Computed values

At the LDA level, Cs2TiIBr4Cl [I4mm] shows a mixing energy relative to Cs2TiBr4Cl2 and Cs2TiI2Br4 in the I4/mmm structure of 5.874 meV atom⁻¹.